Calculated properties

Compound & Space group & Theory & Volume [Å^3/atom] \\
\hline
SrLaAuIn & No. 216 & PET-MAD-S 1.6 (machine-learned potential) & 28.9 \\